Computed values

We ran r2SCAN+rVV10 on a free-standing (110) film of 8 cation layers cut from monoclinic (P21/c) ZrO2 (in-plane lattice relaxed, with areas as cut, bare) (remark: not checked against measurements) and found that its mean metal–ligand bond distance ⟨d⟩ in metal layer 1 numbered from the surface and averaged over the two faces is 2.083 Å, its mean metal–ligand bond distance ⟨d⟩ in metal layer 2 numbered from the surface and averaged over the two faces is 2.138 Å, its mean metal–ligand bond distance ⟨d⟩ in metal layer 3 numbered from the surface and averaged over the two faces is 2.130 Å and its mean metal–ligand bond distance ⟨d⟩ in metal layer 4 numbered from the surface and averaged over the two faces is 2.136 Å.
We ran r2SCAN+rVV10 on an unsupported (011) nanosheet comprising 8 cationic layers of orthorhombic Pca21-HfO2 (polar axis c, at -3% biaxial strain, bare) (remark: not checked against measurements; it may have no barrier to the lower form; only metastable) and found that its mean metal–ligand bond distance ⟨d⟩ in metal layer 1 numbered from the positive polar face is 2.028 Å, its mean metal–ligand bond distance ⟨d⟩ in metal layer 2 numbered from the positive polar face is 2.097 Å, its mean metal–ligand bond distance ⟨d⟩ in metal layer 3 numbered from the positive polar face is 2.087 Å, its mean metal–ligand bond distance ⟨d⟩ in metal layer 4 numbered from the positive polar face is 2.104 Å, its mean metal–ligand bond distance ⟨d⟩ in metal layer 5 numbered from the positive polar face is 2.101 Å and its mean metal–ligand bond distance ⟨d⟩ in metal layer 6 numbered from the positive polar face is 2.106 Å.